RuTi<sub>2</sub> [I4/mmm, tetragonal] was studied in HISS, where its density of states within about 0.4 eV of the Fermi level equals 0.685 states/eV per atom and its highest zone-centre vibration of the computed cell equals 380.9 cm⁻¹.

CuPt-type PdAg was studied in r2SCAN+rVV10, where its density of states within about 0.4 eV of the Fermi level equals 0.463 states/eV per atom.

NbCu [P2/m, monoclinic] was studied in vdW-DF3-opt2, where its density of states within about 0.4 eV of the Fermi level equals 0.828 states/eV per atom.

Within r2SCAN+rVV10, AgIn2NiSb2 [F222] is found to have a density of states within about 0.4 eV of the Fermi level of 0.446 states/eV per atom.

Within DFT (LDA), Hf<sub>2</sub>Pt<sub>2</sub>S<sub>2</sub>Te<sub>5</sub>Se [Cm, monoclinic] is found to have a density of states within about 0.4 eV of the Fermi level of 0.271 states/eV per atom.

Within DFT (r2SCAN), CoInO<sub>4</sub> [P2<sub>1</sub>/c, monoclinic] is found to have a density of states within about 0.4 eV of the Fermi level of 0.339 states/eV per atom, a spin polarisation near the Fermi level of -92.16 %, a highest zone-centre vibration of the computed cell of 697.9 cm⁻¹ and a largest spin moment on one atom of 0.999 μB.

epsilon-Ti2N [P42/mnm] was studied in rSCAN, where its density of states within about 0.4 eV of the Fermi level equals 0.473 states/eV per atom.

CoPtCu<sub>10</sub> [C2/m, monoclinic] was studied in DFT (PBEsol), where its density of states within about 0.4 eV of the Fermi level equals 0.581 states/eV per atom, its spin polarisation near the Fermi level equals -42.81 %, its shear modulus (Hill average) equals 62.95 GPa, its Young's modulus (Hill average) equals 169.2 GPa, its highest zone-centre vibration of the computed cell equals 267.4 cm⁻¹ and its largest spin moment on one atom equals 1.349 μB.